RbCuH₂ (Immm, orthorhombic), temperature: 600, bands: hse06, doping: 21; Boltzmann transport with scattering in proportion to the density of states (r²SCAN's bands fitted to HSE06's, with spin-orbit coupling); thermoelectric power for 10²¹ holes/cm³ at 600 K assuming a relaxation time inversely proportional to the density of states 62 μV K⁻¹
thallium hexachlorostannate (Fm-3m, cubic), temperature: 600, doping: 21; scattering in proportion to the density of states in r²SCAN with spin-orbit coupling; thermoelectric power for 10²¹ holes/cm³ at 600 K assuming a relaxation time inversely proportional to the density of states 180 μV K⁻¹